When Pt₃Sn(111) on a corundum-type Al₂O₃(011̄2) substrate is calculated with r²SCAN+rVV10, the interlayer distance at the interface is 2.16 Å.
We ran r²SCAN+rVV10 on RuAl(110) on a Sr-terminated SrZrO₃(101) substrate and found that its interlayer distance at the interface is 2.53 Å.
We ran r²SCAN+rVV10 on Fe(110) on Pt2Si(112) (ThH2 structure) and found that its work of separation (WoS) is 4.16 J m⁻², its min(W_sep, 2γ_metal) is 4.16 J m⁻², its Young–Dupré contact angle is 62 degrees and its interlayer distance at the interface is 2.05 Å.
When Ta₃N₅(110) covered by BaMoO₃(111) is calculated with r²SCAN+rVV10, the shortest interfacial contact distance is 2.06 Å and the interface dipole is -0.25 eV.
When CaGeN₂(110) covered by Sr₃SnO(110) is calculated with r²SCAN+rVV10, the shortest interfacial contact distance is 2.44 Å and the interface dipole is -1.13 eV.
When AgGaSe₂(103) covered by Ta₂C(0001) is calculated with r²SCAN+rVV10 with HSE06 band edges (remark: this method failed a lab check: a barrier's change between two metals on one substrate), the n-type Schottky barrier height is 0.14 eV and the p-type Schottky barrier height is 1.25 eV.
When tetragonal GeO₂(100) covered by SrCuAs(101̄0) is calculated with r²SCAN+rVV10 with HSE06 band edges, the VBO (SrCuAs − GeO₂) is 4.35 eV and the CBO (SrCuAs − GeO₂) is 1.13 eV.
When the BaZr₀.₅Sn₀.₅O₃/LaYO₃ heterojunction on a (001) LaInO₃ substrate is calculated with a dielectric-dependent hybrid+SOC (remark: this method failed a lab check: barrier for electrons), the CBO (LaYO₃ − BaZr₀.₅Sn₀.₅O₃) is 0.861 eV.
When cubic GaN(111)A covered by MgPSe₃(0001) is calculated with r²SCAN+rVV10, the work of interfacial separation is 1.18 J m⁻², the shortest interfacial contact distance is 1.67 Å and the interface dipole is 0.47 eV.
When an a-Ga₀.₉B₀.₁O₁.₅ gate dielectric on GaN is calculated with r²SCAN with hybrid band edges (remark: a learned potential made the glass; this method failed a lab check: barrier for electrons), the CBO (Ga₀.₉B₀.₁O₁.₅ − GaN) is 0.541 eV.
When the crystalline Zr₃WN₄/a-ZrO₂ interface, interfacial oxygen 2 nm⁻² is calculated with r²SCAN (remark: a learned potential made the glass; this method failed its lab check), the effective work function is 3.766 eV.
When Fm-3m GeTe(110) on P2/c InNbO4(110) is calculated with r²SCAN+rVV10 with HSE06 band edges, the VBO (GeTe − InNbO₄) is 3.95 eV and the CBO (GeTe − InNbO₄) is -0.64 eV.